1. one adsorbed Hf atom on an Rh(110) substrate: transition-state theory on r2SCAN+rVV10 with PBEsol's prefactor (remark: this method missed its lab check on barriers; the adatom is metastable, as it's lower once it enters or rearranges the surface; the slab's magnetism may be an artefact) rate constant k_hop(25 °C) per path, second easiest direction 5.3e-19 s⁻¹, rate constant k_hop(100 °C) per path, second easiest direction 6.7e-13 s⁻¹, rate constant k_hop(250 °C) per path, second easiest direction 6e-06 s⁻¹, rate constant k_hop(400 °C) per path, second easiest direction 0.043 s⁻¹
2. a single Si adatom on bare InP(110): transition-state theory on r2SCAN+rVV10 (remark: this method missed its lab check on barriers; the adatom is metastable, as it's lower once it enters or rearranges the surface; a lower route may have been missed) rate constant k_hop(25 °C) per path, second easiest direction 0.48 s⁻¹, rate constant k_hop(100 °C) per path, second easiest direction 220 s⁻¹, rate constant k_hop(250 °C) per path, second easiest direction 230000 s⁻¹, rate constant k_hop(400 °C) per path, second easiest direction 1.1e+07 s⁻¹
3. isolated Ag adatom on the clean p(2×2) buckled-dimer Si(100) surface: transition-state theory on rev-vdW-DF2 with r2SCAN+rVV10's prefactor (remark: the same calculation in r2SCAN+rVV10 missed its lab check on barriers) rate constant k_hop(25 °C) per path, second easiest direction 91 s⁻¹, rate constant k_hop(100 °C) per path, second easiest direction 13000 s⁻¹, rate constant k_hop(250 °C) per path, second easiest direction 3.5e+06 s⁻¹, rate constant k_hop(400 °C) per path, second easiest direction 7.9e+07 s⁻¹
4. single P atom adsorbed on clean orthorhombic NiSi(010) (Pnma axes, b shortest): transition-state theory on rev-vdW-DF2 with r2SCAN+rVV10's prefactor (remark: the same calculation in r2SCAN+rVV10 missed its lab check on barriers; probably depends on the cell's size; the thin slab distorts; the surface is metastable, as it has a lower form) rate constant k_hop(25 °C) per path, second easiest direction 2.5e-07 s⁻¹, rate constant k_hop(100 °C) per path, second easiest direction 0.0020 s⁻¹, rate constant k_hop(250 °C) per path, second easiest direction 60 s⁻¹, rate constant k_hop(400 °C) per path, second easiest direction 18000 s⁻¹
5. one adsorbed O atom on an W(211) substrate: transition-state theory on PBEsol (remark: the same calculation in r2SCAN+rVV10 missed its lab check on barriers) rate constant k_hop(25 °C) per path, second easiest direction 5e-15 s⁻¹, rate constant k_hop(100 °C) per path, second easiest direction 1.4e-09 s⁻¹, rate constant k_hop(250 °C) per path, second easiest direction 0.0024 s⁻¹, rate constant k_hop(400 °C) per path, second easiest direction 6.7 s⁻¹
6. a single Ag adatom on Mo(211): transition-state theory on RPBE with r2SCAN+rVV10's prefactor (remark: the same calculation in r2SCAN+rVV10 missed its lab check on barriers) rate constant k_hop(25 °C) per path, second easiest direction 79 s⁻¹, rate constant k_hop(100 °C) per path, second easiest direction 9200 s⁻¹, rate constant k_hop(250 °C) per path, second easiest direction 2.1e+06 s⁻¹, rate constant k_hop(400 °C) per path, second easiest direction 4.3e+07 s⁻¹
7. a single As adatom on bare GaAs(110): transition-state theory on PBEsol with r2SCAN+rVV10's prefactor (remark: the same calculation in r2SCAN+rVV10 missed its lab check on barriers; a lower route may have been missed) rate constant k_hop(25 °C) per path, second easiest direction 2.2e-05 s⁻¹, rate constant k_hop(100 °C) per path, second easiest direction 0.067 s⁻¹, rate constant k_hop(250 °C) per path, second easiest direction 630 s⁻¹, rate constant k_hop(400 °C) per path, second easiest direction 100000 s⁻¹